C14 Ni$_3$W$_2$Si by DFT (r2SCAN) => volume dependence of the magnetic moment, ∂ln m/∂ln V 2.71, hydrostatic bulk modulus 286 GPa